crystal  case  method  remark  result
amorphous InGaO_x (In/Ga = 1/5)  O atom (bonded to 3 Ga; 2.72 Å from the defect) at an O vacancy with one H 2.9 Å away (charge -1; as H on metal; the missing O was bonded to 4 Ga; the metals nearest to the vacant site are Ga at 1.4 Å, Ga at 1.5 Å, Ga at 2.4 Å, Ga at 3.5 Å and Ga at 3.8 Å)  HSE06 on r²SCAN geometries  such values missed their lab check; a learned potential made the glass; metals trap two of the electrons, and in HSE06 such forms are almost never as stable as charge +1  ¹⁷O QCC (C_Q) 6.17 MHz
a-InGaZnO (In:Ga:Zn = 3:2:1)  O atom (bonded to 2 In and 1 Zn; to 2 In and 2 Zn without the defect; 2.53 Å from the defect) at an O vacancy holding one H (charge +1; as H on metal; the missing O was bonded to 1 In, 1 Ga and 2 Zn; nearest metals Ga at 1.9 Å, Zn at 2.3 Å, In at 2.5 Å, Zn at 2.6 Å and Ga at 3.2 Å)  LAK on r²SCAN geometries  such values missed their lab check; a learned potential made the glass; includes a lasting rearrangement of the glass  ¹⁷O QCC (C_Q) 4.73 MHz
amorphous GaZnO_x (Ga/Zn = 5/1)  O atom (bonded to 2 Ga and 1 Zn; 3.25 Å from the defect) at interstitial H (charge -1; as a hydroxyl; nearest metals Ga at 2.3 Å, Ga at 2.5 Å, Ga at 2.6 Å, Zn at 2.7 Å and Ga at 2.9 Å)  r2SCAN  such values missed their lab check; a learned potential made the glass; metals trap two of the electrons; the sign means little, as η is near 1  ¹⁷O QCC (C_Q) 4.27 MHz; electric-field-gradient (EFG) asymmetry η 0.98
a-InGaZnO (In:Ga:Zn = 2:1:2)  O atom (bonded to 2 In, 1 Ga and 1 Zn; 2.91 Å from the defect) at an O vacancy (charge 0; the missing O was bonded to 1 In, 1 Ga and 1 Zn; nearest metals Ga at 1.6 Å, In at 1.6 Å, Zn at 2.0 Å, In at 3.3 Å and Zn at 3.4 Å)  LAK on r²SCAN geometries  such values missed their lab check; a learned potential made the glass  ¹⁷O QCC (C_Q) 2.23 MHz
a-InGaZnO (In:Ga:Zn = 3:1:2)  O atom (bonded to 1 In and 2 Ga; 2.90 Å from the defect) at an O vacancy (charge 0; the missing O was bonded to 2 In, 1 Ga and 1 Zn; nearest metals In at 1.7 Å, Ga at 1.8 Å, In at 2.7 Å, Zn at 2.7 Å and Ga at 3.6 Å)  HSE06 on r²SCAN geometries  such values missed their lab check; a learned potential made the glass  ¹⁷O QCC (C_Q) 5.54 MHz
a-InGaZnO (In:Ga:Zn = 3:1:1)  O atom (bonded to 1 In, 1 Ga and 1 Zn at 1.82 to 2.11 Å), defect-free, melt-quenched sample 7  r²SCAN with semicore states  such values missed their lab check; a learned potential made the glass  ¹⁷O QCC (C_Q) 5.17 MHz
amorphous InGaO_x (In/Ga = 1/2)  O atom (bonded to 1 In and 2 Ga at 1.83 to 2.16 Å), defect-free, melt-quenched sample 7  LAK on r²SCAN geometries  such values missed their lab check; a learned potential made the glass  ¹⁷O QCC (C_Q) 3.88 MHz
amorphous InZnO_x (In/Zn = 1/2)  O atom (bonded to 1 In and 3 Zn; 2.72 Å from the defect) at an O vacancy holding one H (charge +1; as H on metal; the missing O was bonded to 1 In and 3 Zn; nearest metals Zn at 1.7 Å, In at 1.9 Å, Zn at 2.2 Å, Zn at 2.7 Å and In at 3.3 Å)  HSE06 on r²SCAN geometries  such values missed their lab check; a learned potential made the glass  ¹⁷O QCC (C_Q) -3.72 MHz
amorphous InZnO_x (In/Zn = 1/3)  O atom (bonded to 2 In and 2 Zn; 3.20 Å from the defect) at interstitial H (charge -1; as H on metal; nearest metals Zn at 1.6 Å, Zn at 1.9 Å, In at 2.2 Å, Zn at 3.0 Å and Zn at 3.1 Å)  LAK on r²SCAN geometries  such values missed their lab check; a learned potential made the glass; usually not the lowest form at this charge  ¹⁷O QCC (C_Q) 1.56 MHz
a-InGaZnO (In:Ga:Zn = 5:1:6)  O atom (bonded to 2 In and 1 Ga; 3.65 Å from the defect) at interstitial H (charge -1; as a hydroxyl; nearest metals Ga at 2.4 Å, In at 2.5 Å, Ga at 2.5 Å, Zn at 2.6 Å and Zn at 2.6 Å)  HSE06 on r²SCAN geometries  such values missed their lab check; a learned potential made the glass; it may ionize in a larger cell; metals trap two of the electrons, and in HSE06 such forms are almost never as stable as charge +1; includes a lasting rearrangement of the glass  ¹⁷O QCC (C_Q) -5.46 MHz
a-InGaZnO (In:Ga:Zn = 10:1:1)  O atom (bonded to 3 In at 2.08 to 2.24 Å), defect-free, melt-quenched sample 5  r²SCAN with semicore states  such values missed their lab check; a learned potential made the glass  ¹⁷O QCC (C_Q) 6.00 MHz
amorphous In-Ga-Zn oxide (In:Ga:Zn = 4:1:1)  O atom (bonded to 2 In and 1 Ga; 3.04 Å from the defect) at an O vacancy holding one H (charge +1; as H on metal; the missing O was bonded to 3 In; nearest metals In at 2.1 Å, In at 2.3 Å, In at 2.5 Å, In at 3.1 Å and In at 3.2 Å)  LAK on r²SCAN geometries  such values missed their lab check; a learned potential made the glass  ¹⁷O QCC (C_Q) 4.35 MHz